DFT results

[PBE+D3(BJ)+U] zinc tin oxide ZnSn3O4 (No. 99): average volume per atom = 17 A^3/atom
[DFT (LDA)] copper scandium gallium oxide Cu2ScGaO4 (No. 164): directional harmonic mean hole mass ⟨1/mh*⟩⁻¹ = 1.375 m_0
[PET-OMat-S (machine-learned potential)] In3AlN3Sb (No. 25): average volume per atom = 18 A^3/atom
[PW91] hcp Sc: resistivity–mean free path product in the basal plane = 14.04 10⁻¹⁶ Ω m², c-axis resistivity–mean free path product = 5.237 10⁻¹⁶ Ω m²